First-principles data

r²SCAN predicts that a Ga atom (neighbours O at 1.83, 1.86 and 1.86 Å; H at 1.61 Å; nearest metal Zn at 2.85 Å; 1.61 Å from the defect) at an O vacancy holding one H (charge -1; as H on metal; the missing O was bonded to 1 Ga and 2 Zn; nearest metals Ga at 1.8 Å, Zn at 2.0 Å, Zn at 2.7 Å, Ga at 3.0 Å and Ga at 3.3 Å) in amorphous InGaZnO4 (cooled at 3 K/ps) (remark: such values missed their lab check; a learned potential made the glass; metals trap two of the electrons, and in HSE06 such forms are almost never as stable as charge +1; includes a lasting rearrangement of the glass) has a quadrupole coupling C_Q of ⁷¹Ga of 12.2 MHz and a field-gradient asymmetry η of 0.19.

HSE predicts that wurtzite-structure AlN with 33.3% of its cation sites occupied by Ga (unstressed, disorder represented by a single Al32Ga16N48 quasirandom cell) has a static permittivity perpendicular to c (at fixed strain) of 8.22 and a static permittivity along c (at fixed strain) of 9.44.

harmonic transition-state theory on optB88-vdW//rev-vdW-DF2 predicts that the reaction Ti(CH3CH(CH2)CH3)Br3* + H* → TiBr3* + CH3CH(CH3)CH3* on Al-terminated γ-TiAl(110) (remark: the same calculation in rev-vdW-DF2 missed its lab check on barriers; a much lower path may exist) has a log10 of the forward rate constant in s⁻¹ (200 °C, per site at unit coverages) of 0.0, a log10 of the forward rate constant in s⁻¹ (300 °C, per site at unit coverages) of 2.4, a log10 of the forward rate constant in s⁻¹ (400 °C, per site at unit coverages) of 4.0 and a log10 of the backward rate constant in s⁻¹ (300 °C, per site at unit coverages) of 0.7.

DD-r2SCAN gives Te incorporated on the O sublattice in β-gallium sesquioxide (#12) (O site with 3 Ga ligands, mean bond length 1.91 Å, net spin moment 0 μB when the charge is +6 and 1 μB when it is +5, metastable geometry at charge +6) (remark: it has rearranged away from the named sites; the same atoms are lower as another defect; one charge is never the lowest (negative U); an unsure charge correction) a transition level above valence band (+6/+5) of 2.21 eV and a transition level below conduction band (+6/+5) of 3.33 eV.

HISS predicts that W_In + H near the interface of amorphous HfO2 on amorphous In3GaZn2O8 (z = 1.3 Å into amorphous In3GaZn2O8, with z = 0 at interface 1) (remark: one site in one model; includes a wider rearrangement of the stack; its depth differs with its charge; not checked against measurements) has a passivation reaction energy (negative if exothermic) exchanging atoms with H2 molecules (Fermi level at mid-gap of amorphous In3GaZn2O8) of -1.77 eV.

HSE predicts that Si on In's site next to interstitial O in bixbyite In2O3 (Ia-3) (charge 0, spin 1/2, on the In site with 6 O at a mean 2.19 Å, about C1 symmetry, nucleus: O with 4 In at 2.14 to 2.28 Å, 2.6 Å from the atom with the most spin) (remark: this charge is never the stable one) has a principal ¹⁷O hyperfine value (smallest in size) of -3.22 MHz, a principal ¹⁷O hyperfine value (middle in size) of -3.42 MHz, a principal ¹⁷O hyperfine value (largest in size) of -18.9 MHz and a core-polarization part of the isotropic ¹⁷O hyperfine coupling of 4.07 MHz.

HSE gives a pair made of Cl incorporated on the C sublattice and a vacant Si site in 4H-carborundum (4H polytype, charge +2, spin 3/2, on the hexagonal site of Si and the quasi-cubic site of C, about Cs symmetry, nucleus: Si with 4 C at 1.85 to 1.89 Å, 1.85 Å from the atom with the most spin, mean of 2 alike) (remark: a state with opposed spins is lower; the ground state is unsure) a net spin on the atom (in its Voronoi cell) of 0.010 electrons, a net s spin on the atom (in its PAW sphere) of -0.004 electrons, a net p spin on the atom (in its PAW sphere) of -0.009 electrons and a net d spin on the atom (in its PAW sphere) of 0.012 electrons.

PBEsol on HSE06 geometries gives Cu on Zn's site next to a vacancy of Zn in wurtzite ZnO (P63mc) (charge +1, spin 2, about C1 symmetry, nucleus: O with 1 Cu at 1.82 Å and 2 Zn at 1.95 Å, 1.82 Å from the atom with the most spin) (remark: the ground state is unsure; sensitive to the k-mesh) an isotropic ¹⁷O hyperfine coupling a of -6.58 MHz, an axial ¹⁷O hyperfine coupling b (A∥ = a + 2b) of -6.75 MHz, a quadrupole coupling eQVzz/h of ¹⁷O of -2.96 MHz and a net spin on the atom (in its Voronoi cell) of 0.424 electrons.

scalar-relativistic MP2 gives a free pair of neutral titanium and chromium atoms (lowest-lying state found, measured from the free-atom dissociation limit) (remark: not checked against measurements; less sure, as one determinant describes the pair poorly; far from CCSD(T), as second order isn't enough) an interaction energy (1.4 Å apart) of -5.184 eV, an interaction energy (1.5 Å apart) of -6.769 eV and an interaction energy (1.6 Å apart) of -3.581 eV.

PBEsol + Boltzmann transport with a constant relaxation time predicts that YNiGa (Pnma) (r2SCAN structure, axes b < a < c) (remark: the same calculation in r2SCAN missed its lab check on Hall coefficients for a constant mean free path; a component's sign depends on the scattering that is assumed) has an ordinary weak-field Hall coefficient at 295 K (negative if electron-like) (field along a) of -1.85 ×10⁻¹⁰ m³/C, an ordinary weak-field Hall coefficient at 295 K (negative if electron-like) (field along b) of -5.90 ×10⁻¹⁰ m³/C, an ordinary weak-field Hall coefficient at 295 K (negative if electron-like) (field along c) of 0.120 ×10⁻¹⁰ m³/C and an ordinary weak-field Hall coefficient at 295 K (negative if electron-like) (averaged over directions) of -2.54 ×10⁻¹⁰ m³/C.

transition-state theory on rev-vdW-DF2//r2SCAN+rVV10 (no better than guessing on published processes) predicts that the initial uptake of bis(cyclopentadienyl)dihydridomolybdenum after the inhibitor aniline (100 Pa; a layer with a one-molecule gap in each cell wherever it stays) on pristine TiN(100) against an amorphous SiO2 surface carrying 4.1 OH groups per nm² (at 10 Pa precursor) (remark: this method missed its lab check on sticking probabilities; first steps on ideal surfaces, not a film's selectivity; one patch of a glass that a learned potential made; the slab has a lower form; this approach missed its lab check on selectivity; uptake on SiO2 may be too high; uptake on TiN(100) is rough) has a log10 of the uptake rate on TiN(100) over that on SiO2 (350 °C) of -24.5.

B2GP-PLYP-D3(BJ)//ωB97X-D3(BJ) gives the gas-phase ion-pair formation e⁻ + SnCl3(OiPr) → SnCl2(OiPr)⁺ + Cl⁻ + e⁻ (remark: not checked against measurements) a thermochemical threshold energy at 0 K of 8.09 eV.